Simulation summary

1. one In atom on a suspended 1H-MoS$_2$ monolayer having a single upper-face S vacancy, with 4% biaxial tensile strain: rev-vdW-DF2 on r²SCAN+rVV10 geometries (remark: the same calculation in r2SCAN+rVV10 missed its lab check) binding energy (at its deepest site, against the free atom, positive if bound) 2.44 eV, energy relative to the free atom (at the transition state for passing through) 2.02 eV
2. Zr single atom on pristine 1H-phase MoS$_2$ monolayer, free-standing: rev-vdW-DF2 on r²SCAN+rVV10 geometries (remark: the same calculation in r2SCAN+rVV10 missed its lab check; a lower state that displaces an atom of the sheet isn't counted) binding energy (at its deepest site, against the free atom, positive if bound) 3.40 eV
3. Cu [Fm-3m], B-S pair (interstitial B and S on Cu's site), 108-site supercell, 1.83 Å apart, sharing no host neighbours, B beside 4 Cu: DFT (r2SCAN) (remark: not checked against measurements; the lone B has another site of nearly the same energy) binding energy (positive if they attract) 0.511 eV
4. one Li atom on free-standing graphene with a 555-777 divacancy: r²SCAN+rVV10 (remark: this method missed its lab check) binding energy (at its deepest site, against the free atom, positive if bound) 2.66 eV, energy relative to the free atom (at the transition state for passing through) 0.17 eV, energy relative to bulk Li (at its deepest site) -1.04 eV, energy relative to bulk Li (at the transition state for passing through) 1.79 eV, energy relative to an adatom on the pristine sheet (at its deepest site) -1.27 eV, energy relative to an adatom on the pristine sheet (at the transition state for passing through) 1.56 eV
5. single Cr atom on free-standing ML 1H-MoS$_2$ with an in-plane S divacancy, both vacancies in the top face at adjacent sites: rev-vdW-DF2 on r²SCAN+rVV10 geometries (remark: the same calculation in r2SCAN+rVV10 missed its lab check) binding energy (at its deepest site, against the free atom, positive if bound) 2.99 eV, energy relative to the free atom (at the transition state for passing through) -0.53 eV, energy relative to an adatom on the pristine sheet (at its deepest site) -1.61 eV, energy relative to an adatom on the pristine sheet (at the transition state for passing through) 0.85 eV
6. Al [#225], Mn-Mn pair (Mn on Al's site), 108-site supercell, 2.86 Å apart, on lattice sites 2.82 Å apart, sharing 4 host neighbours, parallel moments: PBEsol on rescaled r²SCAN geometries (remark: the same calculation in r2SCAN missed its lab check on indium's pairs in Cu and Ag; takes r2SCAN's k-mesh correction, which is too large for this functional; may not be converged with the k-mesh) binding energy (positive if they attract) -0.029 eV
7. one Ru atom on a free-standing trigonal-prismatic (1H) WS$_2$ monolayer lacking one S atom in the upper face and the S atom directly beneath it: r²SCAN+rVV10 (remark: this method missed its lab check) binding energy (at its deepest site, against the free atom, positive if bound) 4.66 eV, energy relative to bulk Ru (at its deepest site) 2.01 eV, energy relative to an adatom on the pristine sheet (at its deepest site) -2.13 eV
8. Al$_2$Cu [#140], F-O pair (interstitial F and interstitial O), modelled in a 96-site supercell of the θ phase: RPBE on rescaled r²SCAN geometries (remark: not checked against measurements) binding energy (of the most stable configuration found, positive if they attract) 0.275 eV